Computed values

Compound	Space group	Case	Functional	Result
CH4N2Se	P4/nmm	-	r²SCAN+D3(BJ)	arithmetic mean of the Voigt and Reuss shear moduli 9.18 GPa; VRH Young's modulus 24.19 GPa; elastic stiffness c11 29.25 GPa; elastic stiffness c12 11.21 GPa; elastic stiffness c13 18.59 GPa
RbMgBiCl6	P312	-	MACE-MPA-0 (machine-learned potential)	bulk modulus B 13 GPa
MgPtO3	P6322	-	PBEsol	mean atomic volume 11 A^3/atom
RuGaCl6	R-3	-	CHGNet 0.3.0 (machine-learned potential)	mean atomic volume 22 A^3/atom
CFN	Imm2	-	GLLB-SC	CBM effective mass 0.86 m_0
B3N2Sb	Fmm2	-	HSE06+D3(BJ)	theoretical band gap 0.0 eV
NbSnS2Se2	C2/m	-	HSE06+D3(BJ)	DOS within ~0.2 eV of EF 0.319 states/eV per atom; arithmetic mean of the Voigt and Reuss shear moduli 29.55 GPa; VRH Young's modulus 72.77 GPa; polycrystalline Poisson's ratio ν (Hill average) 0.231
CrAu4	I4/m	↑↑↓ spin order	PBEsol	total magnetic moment per atom 0.2 μ_B/atom